First-principles data

NaBTeO<sub>5</sub> [C2, #5] | DFT (r2SCAN) | V/N: 10.1 A^3/atom